First-principles data

With r2SCAN meta-GGA, we obtain for alumina (Al₂O₃) in Pbcn a density of 4.072 g/cm3, a mean nearest-neighbor separation of 1.857 Å, a lattice parameter a of 7.018 Å, a lattice parameter b of 4.798 Å, a unit-cell parameter c of 4.939 Å and a mean interatomic distance between aluminum and its 6 nearest neighbouring atoms of 1.925 Å. In experiments on Al2O3 (phase not stated), the density is 3.9 g/cm³ (fiber).
Calculations on AlNi₂Ti in P4/mmm with r2SCAN+rVV10 yield a N(E) within ~0.2 eV of E_F of 0.775 states/eV per atom and an average Fermi velocity of 3.533 10⁵ m/s.
Calculations on YPt in Pm-3m with r2SCAN meta-GGA yield a lattice parameter a of 3.482 Å, a density of 11.17 g/cm3 and a mean nearest-neighbor separation of 3.016 Å.
Calculations on Ga₄InPSb₄ in R3m with WC yield a ΔE_f of -0.09 eV per atom.
With HSE06 hybrid DFT, we obtain for Ni₂O₆PbSn in R3 a net magnetic moment μ of 0.40 μ_B/atom.
With HSE06 hybrid DFT, we obtain for RbScTe₂ in P6₃/mmc (biaxially strained by +0.8% in the (0001) plane) a calculated band gap of 1.75 eV.
With HSE06 hybrid DFT, we obtain for Sc4HfTiIn6 in I4/mmm a net magnetic moment μ of 0.07 μ_B/atom.
Calculations on AgAuPt₂ in P2/m (biaxially strained by +2% in the (001) plane) with r2SCAN+SOC yield a volume of 16.4 Å³ per atom.
With HSE12+SOC, we obtain for Sr2In2PAs in P-6m2 a N(E) within ~0.2 eV of E_F of 0.490 states/eV per atom.
Calculations on AlCu₂Zr in P6₃/mmc with GGA-PBEsol yield an elastic stiffness constant C33 of 247.6 GPa, an elastic stiffness constant C44 of 72.49 GPa, a ν_H of 0.273, a polycrystalline P-wave velocity of 5.966 km s⁻¹, a polycrystalline transverse sound velocity of 3.336 km s⁻¹ and a Debye characteristic temperature from elastic data of 448.1 K.
Calculations on Co₃TaZn₂ in P4/mmm with HSE06 hybrid DFT (remark: doubtful: the cell isn't fully relaxed) yield a calculated band gap of 0.00 eV.
With OFR2, we obtain for K2TiRuO6 in Fm-3m a N(E) within ~0.2 eV of E_F of 0.457 states/eV per atom.
With optB86b-vdW, we obtain for CoPd₇ in I4/mmm a net magnetic moment μ of 0.54 μ_B/atom.
With PBEsol+D3(BJ)-ATM, we obtain for CsF₃Ta in Pm3̄m a ΔE_f of -1.86 eV per atom.
With HISS+SOC, we obtain for Hg₃SeTe₂ in I4̄m2 (uniaxial [100] strain of -0.75%) an energy relative to the unstrained structure of 0.315 meV per atom and an axial stress under uniaxial loading (tensile positive) of -0.405 GPa.
With r2SCAN meta-GGA, we obtain for In₂N₃Sc in P3̄m1 (biaxially strained by -1.5% in the (0001) plane) a (0001) out-of-plane strain of 0.789 %.
With DFT-LDA, we obtain for CuZnZr in P6̄m2 a volume of 14.6 Å³ per atom.
Calculations on CNNb₄ in C2/m with GGA-PBEsol (remark: without LO-TO splitting) yield a highest optical phonon frequency at Γ of 652 1/cm.
With r2SCAN meta-GGA, we obtain for RhSiSr in P4/nmm (with the lattice vectors of SrCoSi) a lowest zone-centre optic mode frequency (negative when imaginary) of 94.43 1/cm.
Calculations on Mo₂Ru in Cmme with GGA-PBEsol yield a N(E) within ~0.2 eV of E_F of 1.048 states/eV per atom, a Drude ħω_p (rms average over x, y and z) of 6.522 eV and a direction-averaged ρλ of 6.546 10⁻¹⁶ Ω m².
Calculations on Cl₆Li₂Os in R3̄ with r2SCAN+rVV10 yield a N(E) within ~0.2 eV of E_F of 0.505 states/eV per atom, a spin polarization near the Fermi level of -100 % and a maximum local spin moment of 1.527 μB.
With r2SCAN+D3(BJ), we obtain for CH2As4 in Pm (remark: without LO-TO splitting) a highest optical phonon frequency at Γ of 3062 1/cm.
With HSE06 hybrid DFT, we obtain for Au₃NaSnTe₄ in P4̄3m a calculated band gap of 0.00 eV.
Calculations on AgPCO in P21/m with HSEsol yield a calculated band gap of 2.36 eV.
Calculations on CuF₂Li in R3̄m with evGW0@r2SCAN yield a calculated band gap of 3.85 eV.
Calculations on BiBrCa₂ in R3̄m (with the lattice vectors of Ca₂BiI) with HISS+SOC yield a calculated E_g^dir of 0.724 eV.
With rev-vdW-DF2, we obtain for S₂SnZn in R3m a lowest zone-centre optic mode frequency (negative when imaginary) of 39.30 1/cm.
Calculations on CdCrF₆Ga in P312 with PBEsol+DMFT yield a maximum long-time d-shell magnetic moment in the paramagnetic phase of 2.935 μB and a largest instantaneous d-shell magnetic moment of 3.019 μB.
With HSE06 hybrid DFT, we obtain for NTi₂Zn MAX phase (uniaxial [11̄00] strain of -1.2%) a volume of 12.9 Å³ per atom.
Calculations on Mo₃Nb₂W in Cmmm with r2SCAN meta-GGA yield a volume of 16.4 Å³ per atom.
With GGA-PBEsol, we obtain for Na3Li2InO4 in C2 (remark: doubtful) an orientationally averaged effective hole mass (harmonic average) of 1.657 m_e.
With revPBE0, we obtain for Mo₂SSeTe₂ in R3m (biaxially strained by +2.4% in the (0001) plane) a calculated band gap of 1.23 eV.